Simulation summary

tetragonal Cu2CdSiO4 (110) (space group I-42m) by DFT-r2SCAN → surface energy σ 0.6 J/m²